Calculated properties

r²SCAN+rVV10 gives a freestanding Hf$_{0.5}$Zr$_{0.5}$O$_2$ membrane with (001) faces and 6 cation layers, derived from the polar oIII polymorph (Pca2_1) (polar axis c, Hf and Zr in alternate planes, with 2 × (F⁻ added on the positive face and O replaced by F on the negative face) per 26 Å² cell, faces named by its polarization as cut) (remark: not checked against measurements; the film left that phase as it relaxed, and what it became depends on the search; rough, as the bare film leaves this phase) a surface charge-pair formation energy E$_f$ with respect to the clean film (per pair, HF in, H$_2$O out, favorable if negative) of -3.196 eV.
r²SCAN-D4//ωB97X-D3(BJ) predicts that the gas-phase dissociative electron attachment e⁻ + HfEtCl2 → HfCl2⁻ + C2H5 (remark: not checked against measurements) has a 0 K thermochemical threshold energy of 1.70 eV.
HSE06 on r²SCAN geometries predicts that an O atom (of a hydroxyl; neighbours Ga at 1.88 Å (which has 4 O), Zn at 1.99 Å (4 O); H at 0.989 Å; 0.99 Å from the defect) at interstitial H (charge +1; as a hydroxyl; nearest metals Ga at 2.4 Å, Zn at 2.4 Å, Zn at 2.4 Å, Zn at 2.7 Å and Zn at 2.9 Å) in non-crystalline Ga-Zn oxide of metal composition Ga:Zn = 1:2 (remark: such values missed their lab check; a learned potential made the glass; includes a lasting rearrangement of the glass; the sign means little, as η is near 1) has a ¹⁷O quadrupolar coupling constant C_Q of 5.74 MHz and a quadrupole asymmetry parameter η of 0.76.
r²SCAN+rVV10 gives a slab model of the orthorhombic Pbcn ZrO$_2$ (101) surface (free-standing, 5 cation layers) (indexed on a 5.0 × 5.6 × 5.2 Å cell, bare) (remark: not checked against measurements; the Pbcn crystal isn't quite a minimum; the film left that phase as it relaxed, and what it became depends on the search) a cation interlayer distance d_1,2, counted from the higher-vacuum-level face of 0.944 Å, a cation interlayer distance d_2,3, counted from the higher-vacuum-level face of 2.191 Å, a cation interlayer distance d_3,4, counted from the higher-vacuum-level face of 1.745 Å and a cation interlayer distance d_4,5, counted from the higher-vacuum-level face of 1.356 Å.
B2GP-PLYP-D3(BJ)//ωB97X-D3(BJ) gives electron-impact cracking of FeI(CO)$_3$ gas to Fe(CO)$_3$⁺ + I + 2e⁻ (remark: not checked against measurements; a ground state's spin is unsure) a 0 K thermochemical threshold energy of 9.92 eV.
r²SCAN predicts that C on Si's site next to interstitial H in 4H-SiC (space group P63mc) (4H polytype, charge -1, Cs symmetry, local vibrational mode: the highest of 3, mainly a stretch of C-H) (remark: rough, as the stretch pulls hard on its neighbours) has a Δω$_{harm}$ (H→D at the defect) of -691.9 cm⁻¹, a harmonic frequency ratio r = ω(H)/ω(D) for deuterium substitution of the defect's hydrogen of 1.364 and a Δω$_{harm}$ (¹²C→¹³C at defect C) of -6.6 cm⁻¹.
ωB97M-V/C-PCM//B3LYP-D4 predicts that the rupture of the Si–N bond of Si(NH$_2$)$_3$-NHSiH$_3$ (a molecular model of silicon nitride) by the OH⁻ anion together with the N(CH$_3$)$_4$⁺ cation in water (3 further explicit waters, etchant at 1 mol/L, its parts already together, associative path) (remark: this method missed its lab check; in ωB97M-V/SMD it lies below a neighboring minimum, so is no barrier from that side) has a G$_{rel}$ of the 3rd TS (H transfer, T = 25 °C, zero at separated reactants) of 75.4 kJ/mol and a ΔG‡ of TS4 (H transfer) measured from the separated reactants at 25 °C of 80.2 kJ/mol.
r²SCAN with semicore states gives an O atom (bonded to 1 In, 1 Ga and 1 Zn at 1.84 to 2.27 Å) in a-InGaZnO (In:Ga:Zn = 2:1:1) (defect-free, quenched sample 1) (remark: such values missed their lab check; a learned potential made the glass) a ¹⁷O quadrupolar coupling constant C_Q of 3.78 MHz.
HSE06 ΔSCF on r²SCAN geometries gives an O atom (neighbours Ga at 1.85 Å (which has 4 O), Zn at 1.98 Å (4 O), In at 2.17 Å (6 O)) in low-density amorphous structure of InGaZnO$_4$ at 5.24 grams per cubic centimetre (defect-free, quenched sample 8) (remark: not checked against measurements; a learned potential made the glass) a ΔBE(O 1s) relative to the O mean in the defect-free film of -0.45 eV.
transition-state theory on r²SCAN+rVV10 gives the reaction Mo(NtBu)2(NMe2)2 → Mo(NtBu)2(NMe2)* + NMe2* (Mo(NtBu)2(NMe2)2 = bis(tert-butylimido)bis(dimethylamido)molybdenum) at a full inhibitor layer of aniline (bound by aniline → C6H6N* + ½ H2; 4.5 per nm²), less one molecule per cell, on bare TiN(100) surface (1.78 nm² cell, gas at 10 Pa) (remark: not checked against measurements; a higher saddle may lie on the way; from a constrained structure, not a true saddle; other bonds change too; the inhibitors move aside, over an unknown barrier; with estimated vibrations) a log10 of the net turnover frequency in s⁻¹ at 150 °C, neglecting competing reactions of -33.7, a log10 of the net turnover frequency in s⁻¹ at 250 °C, neglecting competing reactions of -28.7 and a log10 of the net turnover frequency in s⁻¹ at 350 °C, neglecting competing reactions of -25.2.
PBE0-D3(BJ)/SMD//B3LYP-D4 with 12 explicit outer waters gives the reaction [Sc(H$_2$O)$_7$]³⁺ + HO$_2$⁻ ⇌ [Sc(HO$_2$)(H$_2$O)$_5$]²⁺ + 2 H$_2$O in aqueous solution (ligand, in any protonation state: peroxide) (remark: the same calculation in ωB97M-V/SMD missed its lab check; the method's mean absolute error on like measurements is 2.2 log units) a log10 of the association constant at 25 °C of 10.8.
r²SCAN with semicore states predicts that a Ga atom (bonded to 4 O at 1.79 to 1.89 Å) in a-InGaZnO (In:Ga:Zn = 1:3:2) (defect-free, quenched sample 7) (remark: such values missed their lab check; a learned potential made the glass) has a nuclear quadrupole coupling constant C_Q of ⁷¹Ga of -27.2 MHz.
HSE gives O_i point defect near the interface of a-HfO$_2$ on a-SiO$_2$ (1.8 Å into the amorphous HfO2 from interface 2, bonded to 4 Hf at charge +2, bonded to 2 Hf + 1 Si at charge -2) (remark: one site in one model; a metastable level; includes a wider rearrangement of the stack; the defect moves or rebonds away from this site; not converged with the cell's size; this method missed its lab check; includes rebonding) a mass-weighted structural difference between the equilibrium geometries in charge states 0 and -1 of 22.7 amu^½ Å.
optB88-vdW//r²SCAN+rVV10 predicts that the reaction [C4H7O2]* + MoO2Cl2 → Cl* + [C4H7O2]MoO2Cl at a full inhibitor layer of butanoic acid (bound by nPrCOOH + OH* → C4H7O2* + H2O; 3.4 per nm²), less one molecule per cell, on amorphous SiO$_2$ surface with an OH density of 4.1 nm⁻² (1.45 nm² cell) (remark: not checked against measurements; one patch of a glass that a learned potential made; the separated products may be too high; the slab has a lower form) has a reaction energy between isolated reactants and isolated products of 0.89 eV.
r²SCAN+rVV10 predicts that the etch step (*Si)2(*SiH)Si(OH) + HF(g) → (*Si)2(*SiH)SiF + H2O(g) (HF replacing OH) on Si(100) 2×1 with each dimer OH-capped on one atom and H-capped on the other, the OH-capped atoms all on the same side of the row (1.18 nm² cell) has a new Si–F bond length in the product of 1.62 Å.
PBEsol ΔSCF on HSE06 geometries predicts that an O atom (bonded to 2 Si at 1.62 Å with an angle of 147°; 3.4 Å from the defect's centre; 2.5 Å into the amorphous SiO2 from the Si/SiO2 interface at the channel's upper face) at a Si dangling bond (backed by two Si and one O) with added CH3 (charge 0; 0.2 Å into the amorphous SiO2 from the Si/SiO2 interface at the channel's upper face) in a stack of HfO$_2$/SiO$_2$ gate stack on Si(001) (remark: atoms' shifts narrowly missed their lab check; one small model of the interface) has an O 1s XPS chemical shift from the mean line inside the amorphous SiO$_2$ on the top face of the channel in the defect-free stack of 0.02 eV, an initial-state part of the O 1s shift (relative to the mean line inside the amorphous SiO2 on the channel's upper face without the defect) of 0.04 eV and a final-state (screening) part of the O 1s shift (relative to the mean line inside the amorphous SiO2 on the channel's upper face without the defect) of -0.02 eV.
GGA-PBEsol gives Cl_Sc substitutional defect at the coincidence-site interface of Al$_3$Sc(111) and TiN(111), the latter N-terminated (one solute atom per 0.87 nm², matched at 1:4 surface cells, rotated by 0°, TiN strained by -3.4% and -3.4%) (remark: the same calculation in r2SCAN missed its lab check; an idealized interface, with no sites tried inside the TiN; the conductor would break within itself first) a ΔW$_{sep}$ per solute atom (Rice-Wang), solute on the Al$_3$Sc fracture surface, negative for embrittlement of -1.70 eV.
r²SCAN-D4//ωB97X-D3(BJ) predicts that the reactant complex of the gas-phase protolysis Cu(iPr-amd) + N2H4 → Cu(NH2NH) + HiPr-amd (singlet; HiPr-amd: N,N'-diisopropylacetamidine, iPr-amd: N,N'-diisopropylacetamidinate) (remark: not checked against measurements) has a ΔH_298 with respect to the isolated reactants of -150.5 kJ/mol.
scalar-relativistic CCSD(T) gives an isolated pair of neutral Zr and I atoms (lowest electronic state found, spin-unrestricted) (remark: unlike r2SCAN's) a number of excess majority-spin electrons at a distance of 0.5 Å of 7 and a number of excess majority-spin electrons at a distance of 1.6 Å of 1.
HSE gives a-Al$_2$O$_3$/a-InGa$_3$Zn$_2$O$_8$ interface with a nearby oxygen vacancy (0.4 Å into the amorphous Al2O3 from interface 2, at a site bonded to 2 Al + 1 Ga + 1 In) (remark: one site in one model) a net spin magnetic moment in charge state 0 of 0.00 Bohr magnetons and a shortest Al–Ga separation across the vacancy, charge state 0 of 2.70 Å.
B2GP-PLYP-D3(BJ)//ωB97X-D3(BJ) predicts that the BCl$_2$⁻ + OH channel of dissociative attachment to BCl$_2$(OH) in the gas phase (remark: not checked against measurements) has a 0 K thermochemical threshold energy of 5.01 eV.
r²SCAN gives Sn$_{Ga}$-v$_{N}$ in wurtzite GaN (space group No. 186) (charge +2) (remark: such values missed their lab check, which had only other elements) an initial-state Ga 2p core-level binding-energy shift relative to the perfect crystal, averaged over 2 atoms 2.5 Å from the defect center of 1.55 eV, an initial-state shift in Ga 2p core-electron binding energy (ΔCEBE) from its perfect-crystal value, for a single atom 2.6 Å from the defect center of 1.58 eV and an initial-state shift in Ga 2p core-electron binding energy (ΔCEBE) from its perfect-crystal value, for a single atom 3.1 Å from the defect center of 0.78 eV.
ωB97M-V/SMD//B3LYP-D4 predicts that the SiH$_2$(CH$_3$)(SiH$_2$OH) + H$_2$O reaction yielding SiH$_3$(CH$_3$) + SiH$_2$(OH)$_2$ in water (undissociated molecules at 1 mol/L in pure water, no explicit solvent) (remark: checked against only a few measurements) has a ΔG of reaction (25 °C) of -122.5 kJ/mol and a reaction energy (electronic, no ZPE or thermal corrections) of -107.9 kJ/mol.
r²SCAN gives the Si monovacancy on C49 TiSi$_2$(010) with Si termination (ideal cut, lowest-energy termination) (remark: this method missed its lab check on pure metals' adatoms; this ideal face wouldn't be stable in equilibrium) a migration barrier along [100] of 0.55 eV, a diffusion activation energy Q = E$_f$ + E$_m$ along [100], stoichiometric crystal at 300 °C of 0.83 eV, a migration energy E$_m$ for motion across [100] of 0.69 eV, a total activation energy of diffusion (E$_{form}$ + E$_{mig}$), direction perpendicular to [100], stoichiometric crystal at 300 °C of 0.96 eV and a transition-state energy above the lowest-lying metastable state on the migration path across [100] of 0.53 eV.